Simulation summary

- Mo(110)-(2×1) with 0.5 ML of O in threefold hollow sites, surface Mo atom (bonded to 2 O and 10 Mo, and to C of the adsorbate; 1.1 Å below the adsorbate-free surface's top heavy atom) beside reacted AlMe3 (split into C2H6Al (on O) and CH3 (on Mo)), at a coverage of 0.89/nm²: PBEsol ΔSCF on r2SCAN+rVV10 geometries (remark: its lab check passed, but had no case like this; other products may be lower) E_B(Mo 3d5/2) (E_F = 0, calibrated to one experimental line) 228.32 eV, Mo 3d5/2 relative binding energy (substrate line set to zero) 0.43 eV